First-principles data

Task: estimate the r2SCAN+rVV10 result for monoclinic NbSe3(001) on a cubic CsF(110) substrate.
Answer: shortest film–substrate distance 2.55 angstrom and interface dipole 0.743 eV

Q: What does r2SCAN+rVV10 give for Im-3m W(111) on P-3m1 CaMg2Sb2(0001)?
A: The shortest film–substrate distance is 2.72 angstrom and the interface dipole is 1.24 eV.